Calculated properties

NiAs-type MgTe (P63/mmc)
functional: HSE06+SOC
undoped carriers of each sign (600 K): 2.3e+14 per cm³
undoped carriers of each sign (900 K): 2.5e+16 per cm³

Ba2ScTaS6 (P21/c)
functional: r²SCAN+SOC
remark: The undoped crystal's own electrons and holes change the coefficient by 10 μV/K or more up to 10¹⁹ per cm³ at 900 K, and the second set's often at heavier doping and lower temperature too. Those values, of which some even have their sign reversed, hang on the gap, and on giving electrons and holes the same relaxation time. r2SCAN usually makes a gap too narrow. HSE06 gives these bands a gap of 1.47 eV
undoped carriers of each sign (600 K): 1e+16 per cm³
undoped carriers of each sign (900 K): 6.3e+17 per cm³

BaAgInSe3 (P21/m)
functional: r²SCAN+SOC
remark: The undoped crystal's own electrons and holes change the coefficient by 10 μV/K or more up to 10¹⁸ per cm³ at 900 K, and the second set's often at heavier doping and lower temperature too. Those values hang on the gap, and on giving electrons and holes the same relaxation time. r2SCAN usually makes a gap too narrow. HSE06 gives these bands a gap of 1.30 eV
undoped carriers of each sign (600 K): 4.5e+15 per cm³
undoped carriers of each sign (900 K): 2.2e+17 per cm³

Ba2Ca3Bi4 (P21/c)
functional: HSE06+SOC
undoped carriers of each sign (300 K): 3.8e+16 per cm³
undoped carriers of each sign (600 K): 3.9e+18 per cm³
undoped carriers of each sign (900 K): 2.5e+19 per cm³

ZrTi2Ni4Sb4 (I-42m)
functional: HSE06+SOC
undoped carriers of each sign (600 K): 3.5e+16 per cm³
undoped carriers of each sign (900 K): 1.4e+18 per cm³

trigonal Se (P3121)
functional: r²SCAN+SOC
remark: The undoped crystal's own electrons and holes change the coefficient by 10 μV/K or more up to 10¹⁸ per cm³ at 900 K, and the second set's often at heavier doping and lower temperature too. Those values hang on the gap, and on giving electrons and holes the same relaxation time. r2SCAN usually makes a gap too narrow. HSE06 gives these bands a gap of 1.54 eV
undoped carriers of each sign (600 K): 3.3e+15 per cm³
undoped carriers of each sign (900 K): 2e+17 per cm³

O1-NiO2 (P-3m1)
functional: r²SCAN+U+SOC
remark: The undoped crystal's own electrons and holes change the coefficient by 10 μV/K or more up to 10¹⁸ per cm³ at 900 K, and the second set's often at heavier doping and lower temperature too. Those values hang on the gap, and on giving electrons and holes the same relaxation time. HSE06 gives these bands a gap of 2.48 eV
undoped carriers of each sign (900 K): 1.2e+17 per cm³

RbAgF3 (I4/mcm)
functional: r²SCAN+SOC
remark: The undoped crystal's own electrons and holes change the coefficient by 10 μV/K or more up to 10²¹ per cm³ at 300 K, up to 10²¹ at 600 K and up to 10²¹ at 900 K, and the second set's often at heavier doping and lower temperature too. Those values, of which some even have their sign reversed, hang on the overlap, and on giving electrons and holes the same relaxation time. r2SCAN can close a real gap. HSE06 gives these bands no gap
undoped carriers of each sign (300 K): 1.3e+21 per cm³
undoped carriers of each sign (600 K): 1.4e+21 per cm³
undoped carriers of each sign (900 K): 1.5e+21 per cm³

CaSn2S3 (I4/mmm)
functional: r²SCAN+SOC
remark: The undoped crystal's own electrons and holes change the coefficient by 10 μV/K or more up to 10¹⁹ per cm³ at 600 K and up to 10¹⁹ at 900 K, and the second set's often at heavier doping and lower temperature too. Those values hang on the gap, and on giving electrons and holes the same relaxation time. r2SCAN usually makes a gap too narrow. HSE06 gives these bands a gap of 0.47 eV
undoped carriers of each sign (300 K): 2.4e+16 per cm³
undoped carriers of each sign (600 K): 1.6e+18 per cm³
undoped carriers of each sign (900 K): 8.7e+18 per cm³

W7MoSe16 (P-6m2)
functional: r²SCAN+SOC
remark: The undoped crystal's own electrons and holes change the coefficient by 10 μV/K or more up to 10¹⁸ per cm³ at 900 K, and the second set's often at heavier doping and lower temperature too. Those values hang on the gap, and on giving electrons and holes the same relaxation time. r2SCAN usually makes a gap too narrow. HSE06 gives these bands a gap of 1.40 eV
undoped carriers of each sign (600 K): 4.2e+15 per cm³
undoped carriers of each sign (900 K): 2.6e+17 per cm³

CuAu-ordered Ga0.5Al0.5As (P-4m2)
functional: r²SCAN+SOC
undoped carriers of each sign (900 K): 8.7e+15 per cm³

Sr3Ga2P4 (C2/c)
functional: HSE06+SOC
undoped carriers of each sign (900 K): 1.3e+15 per cm³

Sb2AsSe2 (C2/m)
functional: HSE06+SOC
undoped carriers of each sign (300 K): 2.6e+16 per cm³
undoped carriers of each sign (600 K): 1.2e+18 per cm³
undoped carriers of each sign (900 K): 6.4e+18 per cm³

Sr2SnBiP (P21/m)
functional: HSE06+SOC
undoped carriers of each sign (300 K): 2.4e+15 per cm³
undoped carriers of each sign (600 K): 4.1e+17 per cm³
undoped carriers of each sign (900 K): 3.3e+18 per cm³

BaAg2SnSe2S2 (C2)
functional: r²SCAN+SOC
remark: The undoped crystal's own electrons and holes change the coefficient by 10 μV/K or more up to 10¹⁸ per cm³ at 900 K, and the second set's often at heavier doping and lower temperature too. Those values hang on the gap, and on giving electrons and holes the same relaxation time. r2SCAN usually makes a gap too narrow. HSE06 gives these bands a gap of 1.10 eV
undoped carriers of each sign (300 K): 6.1e+13 per cm³
undoped carriers of each sign (600 K): 5.6e+16 per cm³
undoped carriers of each sign (900 K): 7.8e+17 per cm³

AgF (P63/mmc)
functional: HSE06+SOC
undoped carriers of each sign (900 K): 3.4e+16 per cm³